r2SCAN run on Sc4RhPt2 (R-3m) (remark: metallic, and in good metals electrons carry most of the heat) finished: bulk modulus divided by modulus of rigidity = 2.34, longitudinal sound velocity = 4.81 km s⁻¹, v_t = 2.51 km s⁻¹, average sound velocity = 2.81 km s⁻¹, Debye characteristic temperature = 312 K, κ_min = 0.76 W m⁻¹ K⁻¹